According to r²SCAN+D4, for the best-conducting or the mean polarisation, Sb5Te4 (P-3m1, no. 164) (remark: above a zero of ε1 at 0.49 eV that is too damped to count) has an energy of the lowest plasmon for the best-conducting or the mean polarisation of 16.08 eV.
According to r²SCAN+rVV10, Mg2AgBi2 (C2/m) has a spin polarisation of the current, negative for the minority spin of 0.00 %, a root-mean-square Fermi velocity of 11.35 10⁵ m/s, a lowest plasma frequency of any direction of 1.19 eV, a resistivity times mean free path of 32.4 10⁻¹⁶ Ω m², a resistivity times mean free path, along the best axis of 11.5 10⁻¹⁶ Ω m² and a resistivity times mean free path, along the worst axis of 375.7 10⁻¹⁶ Ω m².